Computed values

| compound | symmetry | method | real part of the dielectric function at 633 nm | ε″(633 nm) |
|---|---|---|---|---|
| La-Au-Al compound La$_2$Au$_5$Al$_5$ | No. 47 | DFT (r2SCAN) | -4.3 | 23 |
| Sr-Au-Zn-Al compound Sr$_2$Au$_6$ZnAl | No. 12 | DFT (r2SCAN) | -9.2 | 14 |